DFT results

r²SCAN+rVV10 shifted to the HSE06 gap run on hexagonal CsMgPO4·6H2O finished: static index of refraction (electronic only) = 1.51, ε∞ = 2.28, n(589 nm) = 1.52, static electronic birefringence = 0.010, Δn(589 nm) = 0.010, Vd = 82
r²SCAN run on HLaSnZn [P4/nmm, No. 129] finished: Im ε_inter at ħω = 3 eV = 20, Im ε_inter at ħω = 5 eV = 6.2